Simulation summary

According to r²SCAN+rVV10, C18H14N4OS (space group P21, no. 4) has a heat of formation of -0.03 eV per atom.
According to r²SCAN+rVV10, C10H11FeN4O3S (space group P-1, no. 2) has a heat of formation of -0.17 eV per atom.
At the r²SCAN+rVV10 level, RbHf2Cl9 (space group P2/c, no. 13) shows a heat of formation of -2.24 eV per atom.
According to r²SCAN+U, MgMnCm2O6 (space group P21/c, no. 14) has a heat of formation of -3.07 eV per atom.
At the r2SCAN level, HoPd3S4 (space group Pm-3n, no. 223) shows a heat of formation of -1.04 eV per atom.
At the r²SCAN+rVV10 level, Y2SnSe4 (space group Fd-3m, no. 227) shows a heat of formation of -1.62 eV per atom.
According to r2SCAN, Ca3Pd4In2 (space group C2/m, no. 12) has a heat of formation of -0.72 eV per atom.
According to r2SCAN, Cu3In2Cr4Se12 (space group C2/m) has a heat of formation of -0.61 eV per atom.
According to r²SCAN+U, Ra3Nb2VO9 (space group P-3m1, no. 164) has a heat of formation of -3.11 eV per atom.
According to r2SCAN, MnNi3Cu (space group C2, no. 5) has a heat of formation of -0.04 eV per atom.
At the r2SCAN level, BaAu4Ga2Al (space group R-3m, no. 166) shows a heat of formation of -0.45 eV per atom.
According to r2SCAN, CrFeAs (space group F-43m) has a heat of formation of -0.04 eV per atom.